Computed values

| formula | case | method | remark | quadrupole coupling C_Q of ²H [MHz] | field-gradient asymmetry η |
|---|---|---|---|---|---|
| amorphous ternary oxide containing indium and zinc in a mole ratio of 1 to 1 | H atom (of a hydroxyl; nearest O at 0.978 and 2.05 Å; its O has In at 2.26 Å (which has 5 O), In at 2.27 Å (6 O), In at 2.37 Å (6 O)) at interstitial H (charge +1; as a hydroxyl; nearest metals In at 2.6 Å, In at 2.7 Å, In at 2.7 Å, In at 2.8 Å and In at 2.9 Å) | DFT-r2SCAN | such values missed their lab check, which had only other elements; a learned potential made the glass | 0.259 | 0.03 |
| amorphous ternary oxide containing gallium and zinc in a mole ratio of 1 to 2 | H atom (of a hydroxyl; nearest O at 0.969 and 2.35 Å; its O has Zn at 1.94 Å (which has 4 O), Zn at 2.05 Å (4 O), Zn at 2.25 Å (3 O)) at interstitial H (charge -1; as a hydroxyl; nearest metals Zn at 2.3 Å, Zn at 2.4 Å, Zn at 2.4 Å, Zn at 2.7 Å and Ga at 2.9 Å) | DFT-r2SCAN | such values missed their lab check, which had only other elements; a learned potential made the glass; it may ionize in a larger cell; metals trap two of the electrons, and in HSE06 such forms are almost never as stable as charge +1; includes a lasting rearrangement of the glass | 0.291 | 0.05 |
| amorphous ternary oxide containing indium and gallium in a mole ratio of 1 to 5 | H atom (of a hydroxyl; nearest O at 0.997 and 1.76 Å; its O has Ga at 1.93 Å (which has 4 O), Ga at 2.03 Å (5 O), In at 2.46 Å (6 O)) at interstitial H (charge +1; as a hydroxyl; nearest metals Ga at 2.5 Å, In at 2.6 Å, Ga at 2.6 Å, Ga at 2.7 Å and In at 2.8 Å) | DFT-r2SCAN | such values missed their lab check, which had only other elements; a learned potential made the glass | 0.200 | 0.10 |
| In-Ga-Zn oxide (amorphous, 10:1:1 metal atomic ratio) | H atom (of a hydroxyl; nearest O at 0.972 and 2.38 Å; its O has In at 2.19 Å (which has 6 O), In at 2.39 Å (6 O), In at 2.42 Å (6 O)) at interstitial H (charge -1; as a hydroxyl; nearest metals In at 2.5 Å, In at 2.6 Å, In at 2.7 Å, In at 2.7 Å and In at 3.0 Å) | HSE06 on r2SCAN geometries | such values missed their lab check, which had only other elements; a learned potential made the glass; it may ionize in a larger cell; metals trap two of the electrons, and in HSE06 such forms are almost never as stable as charge +1; includes a lasting rearrangement of the glass | 0.285 | 0.05 |
| In-Ga-Zn oxide (amorphous, 4:1:1 metal atomic ratio) | H atom (neighbours Zn at 1.62 Å (which has 3 O), In at 2.14 Å (6 O); nearest O at 2.55 and 2.73 Å) at an O vacancy holding one H (charge -1; as H on metal; the missing O was bonded to 3 In and 1 Zn; nearest metals In at 1.9 Å, Zn at 2.2 Å, In at 2.3 Å, In at 2.5 Å and Ga at 3.2 Å) | DFT-r2SCAN | such values missed their lab check, which had only other elements; a learned potential made the glass; it may ionize in a larger cell; metals trap two of the electrons, and in HSE06 such forms are almost never as stable as charge +1 | 0.049 | 0.37 |
| amorphous ternary oxide containing indium and zinc in a mole ratio of 1 to 3 | H atom (of a hydroxyl; nearest O at 0.999 and 1.66 Å; its O has Zn at 1.94 Å (which has 4 O), In at 2.06 Å (6 O)) at interstitial H (charge +1; as a hydroxyl; nearest metals Zn at 2.3 Å, Zn at 2.5 Å, In at 2.6 Å, In at 2.9 Å and Zn at 2.9 Å) | DFT-r2SCAN | such values missed their lab check, which had only other elements; a learned potential made the glass; includes a lasting rearrangement of the glass | 0.193 | 0.09 |
| amorphous ternary oxide containing indium and gallium in a mole ratio of 1 to 1 | H atom (neighbours Ga at 1.77 Å (which has 4 O), In at 2.14 Å (5 O), In at 2.30 Å (6 O); nearest O at 2.39 and 2.44 Å) at interstitial H (charge -1; as H on metal; nearest metals Ga at 1.8 Å, In at 2.1 Å, In at 2.3 Å, In at 3.0 Å and Ga at 3.3 Å) | HSE06 on r2SCAN geometries | such values missed their lab check, which had only other elements; a learned potential made the glass; usually not the lowest form at this charge | 0.034 | 0.78 |
| In-Ga-Zn oxide (amorphous, 1:3:6 metal atomic ratio) | H atom (neighbours Ga at 1.57 Å (which has 3 O), Zn at 1.75 Å (4 O); nearest O at 2.31 and 2.47 Å) at an O vacancy with one H 4.2 Å away (charge -1; as H on metal; the missing O was bonded to 1 Ga and 3 Zn; the metals nearest to the vacant site are Zn at 1.4 Å, Zn at 1.4 Å, Zn at 1.6 Å, Zn at 3.4 Å and Zn at 3.4 Å) | DFT-r2SCAN | such values missed their lab check, which had only other elements; a learned potential made the glass; metals trap two of the electrons, and in HSE06 such forms are almost never as stable as charge +1 | 0.096 | 0.15 |
| amorphous ternary oxide containing indium and zinc in a mole ratio of 2 to 1 | H atom (of a hydroxyl; nearest O at 0.977 and 1.74 Å; its O has Zn at 1.98 Å (which has 4 O), In at 2.09 Å (5 O), In at 2.52 Å (6 O)) at interstitial H (charge -1; as a hydroxyl; nearest metals In at 2.4 Å, In at 2.5 Å, In at 2.6 Å, Zn at 2.6 Å and In at 2.9 Å) | LAK on r2SCAN geometries | such values missed their lab check, which had only other elements; a learned potential made the glass; the structure isn't a minimum in HSE06; it may ionize in a larger cell; metals trap two of the electrons, and in HSE06 such forms are almost never as stable as charge +1; includes a lasting rearrangement of the glass | 0.247 | 0.06 |
| a-In2O3 | H atom (neighbours In at 1.87 Å (which has 3 O), In at 2.04 Å (5 O), In at 2.41 Å (4 O); nearest O at 2.75 and 2.86 Å) at an O vacancy holding two H (charge 0; as two H on metals; the missing O was bonded to 4 In; nearest metals In at 2.1 Å, In at 2.2 Å, In at 2.4 Å, In at 2.9 Å and In at 3.9 Å) | LAK on r2SCAN geometries | such values missed their lab check, which had only other elements; a learned potential made the glass | 0.041 | 0.61 |
| In-Ga-Zn oxide (amorphous, 1:3:2 metal atomic ratio) | H atom (of a hydroxyl; nearest O at 0.981 and 1.82 Å; its O has Ga at 1.83 Å (which has 4 O), Zn at 1.92 Å (4 O)) at interstitial H (charge +1; as a hydroxyl; nearest metals Ga at 2.4 Å, Zn at 2.6 Å, Ga at 2.7 Å, Ga at 2.9 Å and Zn at 3.0 Å) | LAK on r2SCAN geometries | such values missed their lab check, which had only other elements; a learned potential made the glass | 0.240 | 0.09 |
| amorphous In-Ga oxide (In:Ga = 1:2) | H atom (of a hydroxyl; nearest O at 0.994 and 1.71 Å; its O has Ga at 2.02 Å (which has 6 O), In at 2.26 Å (5 O), In at 2.35 Å (7 O)) at interstitial H (charge -1; as a hydroxyl; nearest metals Ga at 2.3 Å, Ga at 2.5 Å, In at 2.5 Å, Ga at 2.9 Å and In at 3.0 Å) | HSE06 on r2SCAN geometries | such values missed their lab check, which had only other elements; a learned potential made the glass; metals trap two of the electrons, and in HSE06 such forms are almost never as stable as charge +1; includes a lasting rearrangement of the glass | 0.208 | 0.07 |
| amorphous ternary oxide containing indium and gallium in a mole ratio of 3 to 1 | H atom (neighbours In at 1.86 Å (which has 5 O), In at 2.36 Å (5 O); nearest O at 2.73 and 2.75 Å) at an O vacancy holding one H (charge +1; as H on metal; the missing O was bonded to 3 In and 1 Ga; nearest metals In at 2.0 Å, In at 2.4 Å, Ga at 2.5 Å, In at 2.6 Å and In at 2.8 Å) | LAK on r2SCAN geometries | such values missed their lab check, which had only other elements; a learned potential made the glass; includes a lasting rearrangement of the glass | 0.036 | 0.18 |
| In-Ga-Zn oxide (amorphous, 1:1:2 metal atomic ratio) | H atom (neighbours Ga at 1.66 Å (which has 4 O), Zn at 1.78 Å (4 O); nearest O at 2.37 and 2.40 Å) at interstitial H (charge -1; as H on metal; nearest metals Ga at 1.7 Å, Zn at 1.8 Å, Zn at 2.3 Å, Ga at 2.4 Å and Ga at 3.5 Å) | HSE06 on r2SCAN geometries | such values missed their lab check, which had only other elements; a learned potential made the glass; usually not the lowest form at this charge | 0.048 | 0.30 |
| In-Ga-Zn oxide (amorphous, 5:1:3 metal atomic ratio) | H atom (neighbours Zn at 1.62 Å (which has 3 O), In at 2.00 Å (5 O), In at 2.44 Å (5 O); nearest O at 2.58 and 2.67 Å) at an O vacancy holding one H (charge +1; as H on metal; the missing O was bonded to 3 In and 1 Zn; nearest metals Zn at 1.9 Å, In at 2.1 Å, In at 2.2 Å, In at 2.8 Å and Zn at 3.0 Å) | HSE06 on r2SCAN geometries | such values missed their lab check, which had only other elements; a learned potential made the glass | 0.054 | 0.48 |
| In-Ga-Zn oxide (amorphous, 1:2:1 metal atomic ratio) | H atom (neighbours Zn at 1.61 Å (which has 4 O), Ga at 1.76 Å (3 O); nearest O at 2.53 and 2.68 Å) at an O vacancy holding one H (charge -1; as H on metal; the missing O was bonded to 2 Ga and 1 Zn; nearest metals Ga at 1.4 Å, Ga at 2.1 Å, Zn at 2.6 Å, Ga at 2.9 Å and Ga at 3.1 Å) | HSE06 on r2SCAN geometries | such values missed their lab check, which had only other elements; a learned potential made the glass; it may ionize in a larger cell; metals trap two of the electrons, and in HSE06 such forms are almost never as stable as charge +1 | 0.080 | 0.15 |